Simulation summary

Calculations on the reaction [C2H3O2]* + RuCpEt(CO)2 → [C2H3O2]Ru(C5H5)Et(CO)* + CO (RuCpEt(CO)2 = dicarbonyl(cyclopentadienyl)(ethyl)ruthenium) at a full inhibitor layer of acetic acid (bound by AcOH → C2H3O2* + ½ H2; 5.6 per nm²), less one molecule per cell, on bare TiN(100) (1.78 nm² cell) with r2SCAN+rVV10 (remark: not checked against measurements; from a constrained structure, not a true saddle) yield an apparent activation energy relative to the separated reactants of 2.36 eV and a ΔE‡ (from the adsorbed state) of 3.60 eV.

Calculations on the reaction Ru(acac)3 → Ru(acac)2* + acac* (Ru(acac)3 = tris(acetylacetonato)ruthenium) at a full inhibitor layer of (dimethylamino)trimethylsilane (bound by SiMe3(NMe2) → SiC5H14N* + ½ H2; 1.9 per nm²), less one molecule per cell, on bare Ru(0001) (1.57 nm² cell) with rev-vdW-DF2//r2SCAN+rVV10 (remark: not checked against measurements) yield an apparent activation energy relative to the separated reactants of -0.29 eV, a ΔE‡ (from the adsorbed state) of 0.45 eV, a transition-state destabilization by the inhibitor (positive if raised), inhibited minus uninhibited surface at their respective best sites of 2.83 eV and a reaction energy from the separated reactants to the adsorbed products of -1.66 eV.

Calculations on the reaction O-H* + MoO2Cl2 → O-MoO2Cl* + HCl at a full inhibitor layer of 3-hexyne (bound by hexyne + H* → C6H11*; 2.5 per nm²), less one molecule per cell, on amorphous HfO2 with 6.7 OH/nm² (in-plane cell area 1.19 nm²) with rev-vdW-DF2//r2SCAN+rVV10 (remark: not checked against measurements; from a constrained structure, not a true saddle; one patch of a glass that a learned potential made) yield an apparent activation energy relative to the separated reactants of -0.79 eV and a transition-state destabilization by the inhibitor (positive if raised), inhibited minus uninhibited surface at their respective best sites of 0.01 eV.

With HSE06-D3(BJ)//r2SCAN+rVV10, we obtain for the reaction [C4H9S]* + HfCl4 → Cl* + [C4H9S]HfCl3* at a full inhibitor layer of butanethiol (bound by BuSH + OH* → C4H9S* + H2O; 5.5 per nm²) on (0001)-oriented wurtzite ZnO with a hydroxyl-terminated surface carrying 5.6 bridged OH groups/nm² (in-plane cell area 1.44 nm²) (remark: not checked against measurements; the polar slab has an unscreened field; the top may be a constrained point on the way into the layer; the top of the way in, as none of the reaction's own was located) an apparent activation energy relative to the separated reactants of 1.72 eV.

Calculations on the reaction MoCl5 → MoCl4* + Cl* at a full inhibitor layer of ethanol (bound by EtOH → C2H5O* + ½ H2; 5.4 per nm²) on bare Co(0001) (1.47 nm² cell) with rev-vdW-DF2//r2SCAN+rVV10 (remark: not checked against measurements; from a constrained structure, not a true saddle; the top may be a constrained point on the way into the layer) yield an apparent activation energy relative to the separated reactants of -1.05 eV.

With rev-vdW-DF2//r2SCAN+rVV10, we obtain for the reaction Ta(NtBu)(NMe2)3 → Ta(NtBu)(NMe2)2* + NMe2* (Ta(NtBu)(NMe2)3 = (tert-butylimido)tris(dimethylamido)tantalum) at a full inhibitor layer of aniline (bound by aniline → C6H6N* + ½ H2; 2.7 per nm²), less one molecule per cell, on bare W(110) (1.48 nm² cell) (remark: not checked against measurements) an apparent activation energy relative to the separated reactants of 0.07 eV, a transition-state destabilization by the inhibitor (positive if raised), inhibited minus uninhibited surface at their respective best sites of 3.78 eV and a reaction energy from the separated reactants to the adsorbed products of -0.71 eV.

Calculations on the reaction O-H* + Hf(NMe2)4 → O-Hf(NMe2)3* + HNMe2 (Hf(NMe2)4 = tetrakis(dimethylamido)hafnium) at a full inhibitor layer of 3-hexyne (bound by hexyne + H* → C6H11*; 2.8 per nm²), less one molecule per cell, on model of the native oxide film on cobalt, wurtzite CoO(0001) with bridging OH at a surface density of 5.7 nm⁻² (in-plane cell area 1.40 nm²) with optB88-vdW//r2SCAN+rVV10 (remark: not checked against measurements; the top may be a constrained point on the way into the layer; this method nearly closes the oxide's gap) yield an apparent activation energy relative to the separated reactants of -0.45 eV.

Calculations on the reaction Ru(chd)(CO)3 → Ru(chd)(CO)2* + CO (Ru(chd)(CO)3 = tricarbonyl(1,3-cyclohexadiene)ruthenium) on model Ru native oxide: disordered RuO2 overlayer on Ru(0001), 3.8 OH per nm² (in-plane cell area 1.57 nm²) with r2SCAN+rVV10 (remark: this method missed its lab check on barriers; a structure isn't fully relaxed; one patch of a glass that a learned potential made; other bonds change too) yield an apparent activation energy relative to the separated reactants of -0.40 eV and a largest Ea from a path minimum of 1.32 eV.